Computed values

wurtzite AlN(0001) sandwiched between short-circuited Ru(0001) electrodes, 8 cation planes thick, hcp Ru strained to fit the film, abrupt single-domain model, with 1/3 N added for each outermost cation at its top interface, polarized away from the top interface / LDA on r²SCAN+rVV10 geometries (remark: not checked against measurements; includes any change in the interface's reconstruction) / uncorrected N incorporation energy at the stoichiometric interface, referenced to N2 at 0 K 0.16 eV per N added
orthorhombic (Pca2_1) Hf0.5Zr0.5O2(001) ferroelectric capacitor with O-terminated RuO2(100) electrodes at zero bias, 8 cation planes thick, ordered alloy, rutile RuO2 strained to fit the film, abrupt single-domain model, polarization counted from cubic fluorite, with 1/2 N added for each outermost cation at its top interface, polarized toward the top interface / r²SCAN+rVV10 (remark: not checked against measurements; an energy is sensitive to spin; the reference film became distorted at an interface; includes any change in the interface's reconstruction) / uncorrected N incorporation energy at the stoichiometric interface, referenced to N2 at 0 K 1.29 eV per N added